Simulation summary

Task: estimate the B3LYP result for rock-salt CaS (Fm-3m) (remark: of the electrons alone, at long wavelengths).
Answer: refr. index 2.09 and birefringence Δn 0.000